According to r2SCAN+rVV10, W_6 cluster adsorbed on Ta(110) (most stable structure located, not reacted with the substrate) (remark: this method missed its lab check) has a cluster binding energy per atom vs. separated adatoms on the surface (positive = bound) of 0.74 eV, a single-atom removal energy, referenced to an isolated adatom on the surface of 1.20 eV, an E/atom above the bulk metal of 1.12 eV, a cohesive energy per atom of the adsorbed cluster, including its bonding to the surface, vs. free atoms (positive = bound) of 7.23 eV, an E_4 + E_2 − E_N (adsorbed clusters, N the total number of atoms) of 1.40 eV and an E_3 + E_3 − E_N (adsorbed clusters, N the total number of atoms) of 1.61 eV.